Calculated properties

Zr in Fm-3m, (110) surface, 14.2 Å film
functional: LDA
theoretical band gap Eg: 0.00 eV
observed: bulk Zr (phase not stated): band gap 0 eV (a metal, no gap)

(11-20) CsRbZn2P2 surface in P-3m1, trigonal, 10.2 Å thin film
functional: r²SCAN
theoretical band gap Eg: 1.56 eV

ZrTi3Te8 in R-3m, rhombohedral
functional: HSE06+D3(BJ)
theoretical band gap Eg: 0.00 eV

Sc4GaGeC2 in P-6m2, hexagonal
functional: HISS
theoretical band gap Eg: 0.00 eV

ZrPd2Cu in Pmmn, (100) surface, 6.8 Å film
functional: rev-vdW-DF2
theoretical band gap Eg: 0.00 eV

(010) GaAlS3 surface in Pnma, orthorhombic, 7.1 Å thin film
functional: HISS
theoretical band gap Eg: 4.33 eV

(11-20) Sc2GeTe surface in P6_3/mmc, hexagonal, 4.0 Å thin film
functional: LDA
theoretical band gap Eg: 0.23 eV

(010) MnAlB surface in C2/m, monoclinic, 7.3 Å thin film
functional: r²SCAN
theoretical band gap Eg: 0.00 eV